Relaxed structures from a DFT study of an O vacancy near the interface of amorphous Al2O3 on ZnO(11-20)

They can include metastable forms and reference structures, such as a clean host or a free molecule. Learned potentials proposed many of the starting structures, and made any amorphous part.

A periodic cell (Al50O138Zn64), relaxed in HSE06:
252
Lattice="11.2082 0 0 0 10.4233 0 0 0 24.4161" pbc="T T T"
Zn 7.603 2.699 0.234
O 9.702 1.746 0.547
O 3.988 7.168 0.478
Zn 3.897 5.16 0.572
O 7.597 10.03 0.608
Zn 9.593 10.204 0.559
Zn 1.883 2.629 0.733
O 1.908 4.649 0.682
O 7.615 4.577 0.745
Zn 2.04 7.931 0.745
O 3.812 2.095 0.785
O 9.524 7.287 0.789
Zn 7.674 7.91 0.808
O 2.04 9.821 0.842
Zn 3.785 0.079 0.886
Zn 9.371 5.247 0.857
O 6.727 2.076 2.221
Zn 10.364 2.533 2.237
Zn 4.855 7.817 2.245
Zn 6.744 0.126 2.308
O 10.432 4.536 2.343
O 4.75 4.653 2.272
Zn 6.672 5.194 2.264
O 4.881 9.81 2.342
O 10.402 9.788 2.339
Zn 1.057 0 2.358
O 1.066 1.997 2.354
Zn 4.885 2.676 2.373
Zn 1.066 5.23 2.417
O 1.151 7.188 2.398
O 6.71 7.202 2.35
Zn 10.501 7.827 2.401
O 3.91 1.981 3.946
O 9.488 1.976 3.915
Zn 7.617 2.627 3.871
O 7.596 4.606 3.95
Zn 3.889 5.238 3.944
O 3.929 7.222 3.907
O 7.613 9.802 3.934
Zn 2.03 2.587 3.97
O 2.03 4.573 3.984
Zn 9.475 5.179 3.966
O 9.504 7.167 3.975
Zn 2.054 7.845 4.003
Zn 7.629 7.811 3.974
O 2.03 9.82 4.006
Zn 3.913 10.412 3.974
Zn 9.486 10.416 3.956
O 6.704 1.973 5.531
Zn 10.422 2.578 5.544
O 1.092 1.969 5.596
Zn 4.831 2.596 5.581
O 4.806 4.586 5.575
O 10.424 4.562 5.587
Zn 1.086 5.191 5.605
Zn 6.685 5.205 5.567
O 1.105 7.176 5.611
O 6.699 7.189 5.606
Zn 4.83 7.811 5.573
Zn 10.434 7.795 5.59
O 4.821 9.793 5.619
O 10.415 9.781 5.598
Zn 1.083 10.409 5.617
Zn 6.699 10.412 5.573
O 9.504 1.94 7.183
O 3.904 1.959 7.207
Zn 2.029 2.577 7.219
Zn 7.63 2.569 7.16
O 2.017 4.56 7.227
O 7.616 4.555 7.188
Zn 3.886 5.189 7.215
Zn 9.493 5.166 7.218
O 3.906 7.178 7.215
O 9.497 7.153 7.207
Zn 2.028 7.789 7.238
Zn 7.626 7.787 7.236
O 2.012 9.771 7.243
O 7.609 9.77 7.219
Zn 9.487 10.38 7.237
Zn 3.89 10.396 7.255
O 6.711 1.929 8.796
Zn 10.442 2.533 8.804
Zn 4.838 2.564 8.833
O 10.425 4.515 8.842
Zn 6.667 5.177 8.79
Zn 10.441 7.762 8.815
Zn 6.673 10.368 8.849
O 1.115 1.945 8.86
O 4.796 4.556 8.857
Zn 1.089 5.146 8.864
O 1.108 7.136 8.873
O 6.689 7.16 8.877
Zn 4.82 7.801 8.852
O 10.405 9.744 8.885
O 4.786 9.782 8.92
Zn 1.075 10.383 8.863
O 9.521 1.853 10.425
Zn 7.666 2.568 10.377
O 7.591 4.547 10.393
O 9.489 7.077 10.393
O 3.948 1.934 10.464
Zn 2.08 2.542 10.477
O 2.019 4.54 10.493
Zn 9.481 5.087 10.48
Zn 3.893 5.183 10.5
O 3.948 7.175 10.507
Zn 7.62 7.7 10.517
Zn 2.066 7.772 10.464
O 1.957 9.736 10.484
O 7.597 9.681 10.473
Zn 9.473 10.29 10.547
Zn 3.841 10.366 10.593
O 6.736 1.868 12.013
Zn 10.556 2.388 12.009
Zn 10.381 7.586 12.048
O 1.228 1.792 12.125
Zn 4.829 2.522 12.14
O 10.451 4.355 12.077
Zn 6.763 5.166 12.107
Zn 6.676 10.272 12.083
O 4.848 4.564 12.166
Zn 1.084 5.092 12.178
O 1.11 7.143 12.172
Zn 4.839 7.792 12.208
Zn 1.008 10.239 12.2
O 6.751 7.182 12.341
O 10.259 9.559 12.274
O 4.81 9.784 12.266
O 7.946 4.124 13.192
O 9.181 6.513 13.208
O 2.468 9.396 13.247
O 3.648 1.638 13.425
O 9.262 1.552 13.395
Al 7.701 2.429 13.412
O 2.38 4.202 13.409
O 3.605 6.793 13.388
Al 2.119 7.723 13.547
Al 2.09 2.422 13.706
Al 9.607 4.808 13.664
Al 3.925 5.065 13.682
O 7.648 9.498 13.654
Al 7.896 7.632 13.765
Al 3.837 10.361 13.88
Al 9.481 9.985 14.006
O 0.503 2.882 14.346
O 0.119 5.572 14.343
O 11.092 0.248 14.541
O 6.671 1.857 14.725
Al 10.332 1.927 14.86
O 4.922 4.207 14.872
O 9.606 8.327 14.855
O 1.146 8.083 15.031
O 5.12 9.981 15.048
O 9.481 3.678 15.111
Al 10.87 7.091 15.121
Al 1.276 4.382 15.203
Al 6.884 0.091 15.268
O 7.443 7.111 15.365
O 2.513 0.305 15.528
O 8.681 0.235 15.582
O 2.777 5.509 15.618
Al 0.999 9.838 15.616
O 2.489 2.963 15.74
Al 6.084 3.09 15.898
O 4.882 7.497 15.993
Al 3.755 4.13 16.27
O 6.864 4.685 16.433
Al 6.221 6.376 16.51
O 10.354 1.861 16.646
Al 8.69 7.59 16.62
Al 10.137 3.599 16.746
O 10.203 6.612 16.675
Al 3.152 1.518 16.767
O 0.448 4.462 16.81
Al 3.461 6.728 16.844
Al 4.895 9.216 16.798
O 4.617 2.703 16.934
O 6.547 10.073 17.032
Al 9.606 0.231 17.119
O 0.05 9.789 17.154
O 7.167 2.361 17.258
O 4.609 5.413 17.452
O 4.033 0.128 17.625
O 1.821 6.82 17.656
O 7.261 7.094 17.808
O 8.976 8.918 17.776
Al 7.511 3.97 17.871
Al 0.274 5.948 17.951
O 9.219 4.249 18.111
O 3.955 8.058 18.098
Al 7.055 0.921 18.271
O 2.225 1.565 18.376
O 8.789 0.796 18.629
O 2.862 4.127 18.788
Al 11.17 9.039 18.788
Al 7.568 8.5 18.911
Al 4.595 4.427 18.973
Al 2.522 7.707 19.019
Al 3.005 0.091 19.05
Al 1.426 3.009 19.104
O 10.81 7.307 19.089
O 6.347 4.058 19.186
O 1.742 9.258 19.211
O 0.469 4.74 19.336
O 10.978 2.38 19.428
Al 10.06 3.939 19.725
O 6.368 1.461 19.953
Al 9.774 1.259 20.102
O 10.5 9.953 20.156
O 8.732 2.791 20.319
O 2.334 6.689 20.375
O 8.197 7.782 20.447
Al 5.904 10.18 20.386
Al 7.045 3.073 20.538
O 4.051 10.25 20.539
Al 2.417 4.842 20.59
Al 9.84 7.009 20.566
O 4.284 4.743 20.701
O 1.902 3.067 20.849
O 9.556 5.266 20.83
O 11.101 7.673 21.701
O 6.947 4.372 21.768
O 6.729 9.644 21.87
Al 10.97 9.905 21.919
O 1.48 0.152 21.977
O 10.186 1.139 21.959
Al 5.355 5.079 22.049
Al 1.687 7.146 22.028
O 5.527 6.836 22.108
Al 7.172 7.791 22.079
Al 1.753 1.95 22.15
Al 3.255 10.108 22.226
O 1.88 5.333 22.264
Al 8.735 4.955 22.417
O 3.031 8.282 22.456
O 3.419 1.557 22.629
O 8.548 6.787 22.726
O 8.895 3.343 23.082
Al 10.193 2.256 23.334
O 0.758 2.682 23.448
O 4.683 4.165 23.442
Al 4.645 7.917 23.372
O 10.241 9.226 23.415
O 10.395 5.362 23.542
Al 10.289 7.378 23.5
O 4.577 9.805 23.547
O 6.199 1.569 23.642
Al 4.625 2.385 23.627
Al 6.419 10.147 23.61
Al 0.937 5.195 23.709
O 0.961 7.048 23.835
O 6.443 8.22 23.794

A periodic cell (Al50O139Zn64), relaxed in r2SCAN:
253
Lattice="11.2082 0 0 0 10.4233 0 0 0 24.4161" pbc="T T T"
Zn 7.588 2.247 0.223
O 7.571 0.077 0.426
O 7.552 5.168 0.521
O 3.971 7.183 0.522
O 9.854 1.662 0.618
Zn 3.835 5.188 0.624
Zn 7.552 7.213 0.584
Zn 9.529 10.119 0.591
O 3.828 2.084 0.825
Zn 1.909 2.625 0.81
O 1.886 4.613 0.763
O 9.539 7.285 0.823
Zn 1.996 7.899 0.773
O 2.017 9.802 0.803
Zn 3.754 0.082 0.924
Zn 9.405 5.196 0.965
O 6.782 2.144 2.122
Zn 6.774 0.1 2.228
Zn 6.654 5.158 2.239
Zn 10.415 2.473 2.29
O 4.75 4.638 2.274
Zn 4.859 7.833 2.262
O 4.914 9.828 2.317
O 10.391 9.759 2.347
Zn 1.042 10.383 2.345
O 1.112 1.949 2.404
Zn 4.912 2.676 2.379
O 10.44 4.477 2.395
O 1.142 7.175 2.441
O 6.67 7.186 2.369
Zn 10.484 7.802 2.425
Zn 1.067 5.228 2.475
Zn 7.654 2.595 3.842
O 9.51 1.944 3.944
O 3.956 1.963 3.934
O 7.614 4.569 3.876
Zn 3.903 5.237 3.947
O 3.926 7.211 3.902
Zn 7.642 7.812 3.915
O 7.625 9.809 3.85
Zn 3.929 10.401 3.949
Zn 2.077 2.566 4.002
O 2.055 4.546 4.01
Zn 9.482 5.163 4.012
O 9.504 7.138 4.002
Zn 2.063 7.835 4.033
O 2.052 9.805 3.98
Zn 9.504 10.387 3.973
O 6.744 1.945 5.484
O 4.851 4.564 5.543
Zn 6.724 5.192 5.518
Zn 4.868 7.782 5.546
O 4.865 9.76 5.549
Zn 6.733 10.385 5.52
O 1.127 1.939 5.607
Zn 10.462 2.55 5.562
Zn 4.88 2.584 5.561
O 10.456 4.529 5.594
Zn 1.112 5.167 5.629
O 1.121 7.146 5.626
O 6.735 7.167 5.566
Zn 10.455 7.766 5.603
O 10.447 9.748 5.586
Zn 1.108 10.383 5.601
Zn 7.68 2.534 7.119
O 7.661 4.515 7.118
O 7.664 9.732 7.132
O 3.942 1.925 7.159
O 9.546 1.903 7.187
Zn 2.07 2.545 7.23
O 2.06 4.524 7.229
Zn 9.532 5.131 7.235
Zn 3.924 5.159 7.18
O 3.935 7.137 7.168
O 9.53 7.111 7.213
Zn 2.063 7.757 7.246
Zn 7.665 7.753 7.196
O 2.053 9.737 7.205
Zn 9.532 10.345 7.238
Zn 3.923 10.367 7.163
O 6.766 1.883 8.748
Zn 6.734 5.129 8.739
Zn 4.904 2.531 8.768
Zn 10.489 2.489 8.813
O 4.862 4.512 8.793
O 10.472 4.469 8.836
O 6.742 7.107 8.833
Zn 4.874 7.745 8.793
Zn 10.483 7.723 8.817
O 4.87 9.719 8.76
Zn 1.111 10.348 8.828
Zn 6.749 10.322 8.78
O 1.163 1.906 8.861
Zn 1.128 5.106 8.867
O 1.145 7.092 8.868
O 10.46 9.7 8.858
Zn 7.741 2.472 10.341
O 7.679 4.453 10.307
O 9.598 1.793 10.434
O 3.989 1.905 10.378
Zn 3.924 5.11 10.413
O 9.56 7.032 10.405
O 3.963 7.09 10.414
O 2.039 9.687 10.411
O 7.7 9.651 10.354
Zn 3.893 10.342 10.351
Zn 2.116 2.503 10.494
O 2.056 4.497 10.489
Zn 9.553 5.042 10.495
Zn 2.094 7.721 10.469
Zn 7.695 7.682 10.457
Zn 9.578 10.219 10.575
O 4.911 9.708 11.909
O 6.796 1.806 11.997
Zn 10.633 2.338 12.018
Zn 4.893 2.457 12.046
Zn 6.816 5.064 11.98
O 10.53 4.319 12.086
O 4.907 4.483 12.067
Zn 10.468 7.569 12.065
Zn 4.871 7.718 12.061
Zn 6.804 10.192 12.052
O 1.308 1.759 12.153
Zn 1.158 5.06 12.207
O 6.733 7.043 12.206
O 1.218 7.112 12.221
O 10.508 9.543 12.236
Zn 1.176 10.207 12.16
O 8.004 4.115 13.136
O 9.23 6.487 13.183
O 8.043 9.238 13.197
O 2.647 9.374 13.215
O 9.302 1.539 13.4
O 3.735 1.592 13.365
Al 7.748 2.424 13.39
O 2.461 4.165 13.405
O 3.737 6.758 13.397
Al 4.135 10.296 13.495
Al 4.014 5.006 13.56
Al 7.851 7.526 13.581
Al 2.255 7.721 13.591
Al 9.661 4.802 13.658
Al 2.18 2.375 13.777
Al 9.55 9.873 13.97
O 0.56 2.853 14.371
O 0.181 5.545 14.384
O 5.517 9.956 14.446
O 11.069 0.22 14.614
Al 10.373 1.918 14.844
O 6.735 1.987 14.76
O 4.921 4.253 14.863
O 9.783 8.286 14.956
O 9.514 3.7 15.11
O 1.282 8.101 15.078
Al 11.04 7.067 15.196
Al 1.279 4.349 15.292
O 7.422 7.215 15.269
Al 6.776 0.256 15.352
O 8.542 0.044 15.509
O 2.425 0.376 15.679
O 2.72 5.549 15.745
Al 0.99 9.847 15.71
O 2.526 2.983 15.751
Al 6.116 3.188 15.903
Al 3.77 4.166 16.263
O 4.91 7.699 16.321
O 6.851 4.795 16.35
Al 6.234 6.476 16.435
Al 8.782 7.603 16.444
O 10.18 1.806 16.623
O 10.243 6.565 16.697
Al 3.148 1.506 16.841
Al 10.042 3.557 16.79
O 4.637 2.697 16.932
O 0.415 4.348 16.912
Al 3.416 6.755 16.997
O 6.319 10.416 17.034
Al 9.479 0.165 17.078
O 11.159 9.762 17.225
O 7.23 2.587 17.294
O 4.583 5.404 17.471
Al 5.009 9.112 17.605
O 8.843 8.875 17.706
O 3.912 0.061 17.842
O 1.716 6.846 17.752
O 7.361 6.869 17.785
Al 7.456 4.253 17.89
Al 0.187 5.915 18.012
Al 6.996 1.143 18.236
O 9.185 4.325 18.166
O 2.141 1.629 18.418
O 3.882 7.897 18.448
O 8.673 0.743 18.63
O 2.795 4.19 18.874
Al 7.645 8.232 18.877
Al 11.063 9.027 18.859
Al 4.532 4.501 19.027
Al 1.317 3.081 19.098
O 6.148 9.165 19.143
Al 2.799 0.156 19.184
O 6.298 4.146 19.23
O 10.674 7.296 19.158
Al 2.353 7.68 19.178
O 1.605 9.26 19.336
O 10.871 2.385 19.415
O 0.363 4.756 19.423
Al 9.958 3.936 19.795
O 6.261 1.474 19.913
Al 9.674 1.259 20.095
O 10.364 9.95 20.223
O 8.628 2.755 20.367
O 2.199 6.642 20.504
O 8.153 7.737 20.49
Al 5.679 10.277 20.455
Al 6.952 3.106 20.568
Al 2.373 4.815 20.683
Al 9.786 6.916 20.678
O 3.884 10.326 20.658
O 4.243 4.755 20.775
O 1.799 3.056 20.862
O 9.438 5.189 20.974
O 6.878 4.37 21.841
O 11.041 7.558 21.789
O 6.629 9.646 21.805
O 1.365 0.183 22.036
O 10.153 1.22 22.002
Al 10.872 9.97 21.972
Al 5.301 5.106 22.129
Al 7.128 7.829 22.11
Al 1.625 1.993 22.195
O 5.497 6.867 22.2
Al 1.617 7.074 22.165
Al 3.115 10.121 22.345
O 1.883 5.257 22.378
O 2.935 8.278 22.546
Al 8.592 4.917 22.624
O 3.255 1.587 22.736
O 8.486 6.812 22.79
O 8.719 3.26 23.314
O 6.055 1.613 23.393
Al 10.146 2.286 23.42
Al 4.601 7.955 23.427
O 10.182 9.211 23.422
O 0.686 2.858 23.483
O 4.597 4.206 23.5
Al 6.353 10.21 23.541
Al 4.528 2.432 23.622
O 10.31 5.267 23.589
Al 10.27 7.353 23.554
O 4.521 9.821 23.557
Al 0.859 5.004 23.753
O 0.899 6.944 23.927
O 6.461 8.332 23.855
